Simulation summary

r2SCAN predicts that ZnFeSc₂C (C2/m, monoclinic) has an a-axis length of 6.445 Å, a unit-cell parameter b of 6.444 Å, a c of 3.603 Å, a mass per unit volume of 4.952 g/cc, a mean nearest-neighbour distance of 2.213 Å and a mean C–neighbor distance (2 nearest neighbors) of 1.802 Å.

HSE06 predicts that the Sn₂BaO₃ (001) surface (Imma, orthorhombic) (5.1 Å thick film) has an ionisation energy of 4.73 eV.

PET-OMat-S (machine-learned potential) gives Pb₄CaSe₅ (I4/m, tetragonal) a formation energy of -0.85 eV/atom.

SOGGA predicts that a neutral vacancy on the Fe sublattice (VFe) (site 2 of 4) in PtFe₈Ti₃ (P3m1, trigonal) (36-atom simulation cell) (remark: doubtful) has a mean density of states in a window of roughly ±0.4 eV centred on EF of 1.099 states/eV per atom, a spin polarisation near the Fermi level of -20.39 %, a net spin magnetisation per cell of 40.21 μB and a largest local magnetic moment (spin contribution) of 2.241 μB.

vdW-DF2 predicts that ZrSe5 (Cmcm) has a lowest Γ-point phonon frequency excluding acoustic modes (imaginary reported as negative) of 19.48 cm^-1.

r2SCAN+SOC predicts that a neutral C interstitial (Cᵢ) in In₅Te₆ (C2/m, monoclinic) (33-atom simulation cell) has a mean density of states in a window of roughly ±0.4 eV centred on EF of 0.259 states/eV per atom.

PBEsol predicts that Ge substituting for Bi in Cs4Au2AsBi (Amm2) (1 in 4) has a net spin magnetisation per cell of 1 μB and a largest local magnetic moment (spin contribution) of 0.191 μB.

r2SCAN predicts that Sn₃Ge₄C (R3m, rhombohedral) has a cell volume per atom of 23.8 Å³/atom.

PBEsol predicts that a (111) film of K2TcCl6 (about 11 Å thick, with Rb for the outermost K) has a calculated bandgap energy of 0.00 eV.

BEEF-vdW gives a Mn-on-Ir substitution (MnIr) (site 1 of 3) in Ir₅Sc₆Mg (C2/m, monoclinic) (1 out of 10) (remark: doubtful: it includes the strain energy of another functional's geometry) a ΔE_sub of 2.43 eV.

EAM (force field) predicts that the (100) surface of TiCoAl (I4mm) (8.5 Å film) has a specific surface energy of 1.48 J/m².

mBEEF gives the AgNa₂Cl₃ (001) surface (Immm, orthorhombic) (11.7 Å thick film) an ionisation energy of 5.57 eV.

r2SCAN+D3(BJ) predicts that a neutral vacancy on the Se sublattice (VSe) (site 1 of 4) in ordered PtS₀.₅SeTe₀.₅ (Pm, monoclinic) (pure-element reservoirs, 24-atom supercell) has an energy of formation of 2.21 eV.

HSE06 predicts that a P-on-Te substitution (PTe) in La₂AsTe (R3m, rhombohedral) (1 out of 13) (remark: doubtful: it includes the strain energy of another functional's geometry) has a ΔE_sub of 1.04 eV.

r2SCAN predicts that Co substituting for Nb in LiNbO2 (P63/mmc) (5.56% Co) has a net spin magnetisation per cell of 4 μB and a largest local magnetic moment (spin contribution) of 2.485 μB.

r2SCAN gives a Pb-on-Pd substitution (PbPd) in L12 Pd₃Fe (1 out of 24) a ΔE_sub of 0.37 eV.